DFT results

aluminum nitride, pair made of a Be dopant on an Al site and a Sc dopant on an Al site (Be_Al–Sc_Al), charge 0, spin 1/2, about C1 symmetry, nucleus: N with 4 Al at 1.89 to 1.90 Å, 2.87 Å from the atom with the most spin by r2SCAN on HSE06 geometries (remark: in a test radical the isotropic part was over 25% off the all-electron value) => a_iso(¹⁴N) 4.83 MHz, nitrogen-14 anisotropic hyperfine parameter (A∥ − a)/2 2.85 MHz
h-boron nitride, pair made of a Mg dopant on a B site and a H interstitial defect (Mg_B–H_i), at the measured lattice, charge +1, spin 1/2, about C1 symmetry, nucleus: N with 3 B at 1.44 to 1.46 Å, 2.42 Å from the atom with the most spin by DFT-HSE06 => a_iso(¹⁴N) 7.25 MHz, nitrogen-14 anisotropic hyperfine parameter (A∥ − a)/2 2.75 MHz, quadrupolar coupling constant CQ for nitrogen-14 0.23 MHz, EFG asymmetry parameter η 0.74, net unpaired spin inside the atomic Voronoi polyhedron 0.045 electrons, net s-electron spin within the atom's projector augmented-wave sphere 0.003 electrons
β-silicon nitride, Pd dopant on a Si site (Pd_Si), charge -3, spin 1/2, about C1 symmetry, nucleus: N with 3 Si at 1.68 to 2.12 Å and 1 Pd at 2.06 Å, 2.06 Å from the atom with the most spin by r2SCAN on HSE06 geometries (remark: in a test radical the isotropic part was over 25% off the all-electron value) => a_iso(¹⁴N) 1.53 MHz, nitrogen-14 anisotropic hyperfine parameter (A∥ − a)/2 2.33 MHz
wurtzite GaN [P63mc], As on N's site next to Li on Ga's site, charge -1, spin 1/2, about C3v symmetry, nucleus: N with 4 Ga at 1.94 to 1.96 Å, 3.46 Å from the atom with the most spin, mean of 3 alike by PBEsol on HSE06 geometries => a_iso(¹⁴N) 5.33 MHz, nitrogen-14 anisotropic hyperfine parameter (A∥ − a)/2 1.71 MHz, quadrupolar coupling constant CQ for nitrogen-14 0.29 MHz, net unpaired spin inside the atomic Voronoi polyhedron 0.034 electrons